[scalar-relativistic ωB97M-V] V + Pd system (two neutral atoms in free space), lowest electronic state found, classical scattering by the repulsive part of the potential, by centre-of-mass energy (remark: not checked against measurements): momentum transfer cross-section σ_mt at a collision energy of 100 eV = 3.80 Å², momentum transfer cross-section σ_mt at a collision energy of 300 eV = 2.42 Å², momentum transfer cross-section σ_mt at a collision energy of 1000 eV = 1.37 Å², momentum transfer cross-section σ_mt at a collision energy of 3000 eV = 0.713 Å²
[harmonic transition-state theory on r²SCAN+rVV10//rev-vdW-DF2] reaction tmeda* → CH3N(CH3)CH2CHN(CH3)CH3* + H* on Al/Ni-terminated NiAl(110), tmeda: tetramethylethylenediamine (remark: the same calculation in rev-vdW-DF2 missed its lab check on barriers): decadic logarithm of the forward rate coefficient in s⁻¹ at 200 °C = 2.6, decadic logarithm of the forward rate coefficient in s⁻¹ at 300 °C = 4.5, decadic logarithm of the forward rate coefficient in s⁻¹ at 400 °C = 5.8, 300 °C reverse rate constant per site at unit coverages, log10(k/s⁻¹) = 4.2, common logarithm of the reaction probability per molecule striking the surface from the gas at 300 °C = -1.5